Simulation summary

formula; symmetry; case; theory; remark; ΔEf [eV atom⁻¹]; experiment
monoclinic SnPtO4; C2/m; -; optB86b-vdW; doubtful: it includes the strain energy of another functional's geometry; -1.15; -
monoclinic SbSeO; C2; -; HSE06+D3(BJ); doubtful: it includes the strain energy of another functional's geometry; -0.69; -
monoclinic Ag2PdF4; P2_1/c; -; DFT-HSE06; doubtful: it includes the strain energy of another functional's geometry; -1.24; -
rhombohedral Cu3NiTeSe3; R3m; -; DFT-r2SCAN; -; -0.16; -
orthorhombic Ti2AgAl3; Cmmm; -; DFT-r2SCAN; -; -0.36; -
monoclinic Nb2Ni7; C2/m; -; r2SCAN+rVV10; -; -0.25; -
trigonal Sc3Pt2; P-3m1; -; r2SCAN+rVV10; doubtful: it includes the strain energy of another functional's geometry; -1.16; -
trigonal Pd3PtP2Te6; P-3m1; -; DFT-PBEsol; -; -0.25; -
orthorhombic Sr2CaO3; Fddd; -; DFT-HSE06; doubtful: it includes the strain energy of another functional's geometry; -2.85; -
orthorhombic NbW2Mo; Immm; -; DFT-PBEsol; -; -0.08; -
monoclinic TiHfTaSe6; Cm; sheet, 1L nanosheet; r2SCAN+D3(BJ); -; -1.14; -
orthorhombic ordered PbSe0.25Te0.75; Cmmm; -; DFT-PBEsol; -; -0.41; -
InCl3; C2/m; -; DFT-r2SCAN; doubtful: it includes the strain energy of another functional's geometry; -1.40; formation enthalpy -537 kJ/mol (298 K)
Li2Ba2PSb; P-6m2; -; DFT (LDA); doubtful: it includes the strain energy of another functional's geometry; -0.96; -
tetragonal Sc2PdCu2; P4/mbm; -; PET-OMat-S (machine-learned potential); -; -0.42; -
WCo2Ni; I4/mmm; -; DFT (LDA); doubtful: it includes the strain energy of another functional's geometry; -0.12; -
hexagonal HfTaB4; P6/mmm; -; r2SCAN+SOC; -; -0.88; -
orthorhombic InGa2N2As; Imm2; -; DFT-PBEsol; -; -0.11; -
triclinic ordered Hf0.5Ti0.5Te1.25S0.25Se0.5; P1; -; DFT (LDA); doubtful: it includes the strain energy of another functional's geometry; -0.97; -
monoclinic ordered In0.5Al0.5S; C2/m; -; DFT-PBEsol; -; -0.80; -
cubic V3Al2C; P4_132; -; OFR2; -; -0.47; -
tetragonal Ta5VNi2; P-4m2; -; PET-OMat-S (machine-learned potential); -; -0.07; -
Al3GaPSb3; Pm; -; PET-OMat-S (machine-learned potential); -; -0.18; -
orthorhombic HfNAt; Pmmn; -; rVV10; -; -1.42; -